First-principles data

Q: What does HSE06 hybrid DFT give for molybdenum substituting for indium next to interstitial fluorine (Mo_In–F_i) in bixbyite In2O3 [Ia-3] (charge 0, spin 1, on the In site with 6 O at a mean 2.19 Å, about C1 symmetry, nucleus: In with 6 O at 2.13 to 2.25 Å, 3.34 Å from the atom with the most spin) (remark: rough, as it's sensitive to the k-mesh; the isotropic part lacks core polarization)?
A: The smallest-magnitude principal value of the ¹¹⁵In hyperfine tensor is 125 MHz, the A(¹¹⁵In) principal value (second largest in magnitude) is 125 MHz and the largest-magnitude principal component of the indium-115 hyperfine interaction is 132 MHz.